DFT results

CsCd3AuTe4 [C222] by HSE -> theoretical energy gap 2.29 eV
CuHS [P2_12_12_1, No. 19] by HSEsol -> theoretical energy gap 2.89 eV